Simulation summary

crystal, case, method, remark, isotropic hyperfine constant a_iso of ¹³⁹La [MHz], ¹³⁹La dipolar hyperfine term A_dip (A∥ = A_iso + 2A_dip) [MHz]
hexagonal La₂O₃, "Sn_La, charge 0, spin 1/2, about C3v symmetry, nucleus: La with 7 O at 2.40 to 2.74 Å, 5.63 Å from the atom with the most spin, mean of 3 alike", r2SCAN on HSE06 geometries, this charge is never the stable one; the isotropic part lacks core polarization, 16.9, 1.75